monoclinic Cr5Te8
functional: HSEsol
maximum spin magnetic moment on a single atom: 3.467 Bohr magnetons

Co8 Mo1 Nb2 Ta1 (P3m1, trigonal), at 10 GPa
functional: HSE
remark: doubtful
maximum spin magnetic moment on a single atom: 2.144 Bohr magnetons

Ba1 Cr1 Li2 O4 (I-42m, tetragonal), spins up-up-down-down
functional: HSE
maximum spin magnetic moment on a single atom: 1.866 Bohr magnetons
magnetic energy difference ΔE vs. the FM-start calculation: -0.423 meV per Cr atom

F6 Rb1 U1 (R-3, rhombohedral)
functional: r²SCAN
maximum spin magnetic moment on a single atom: 0.874 Bohr magnetons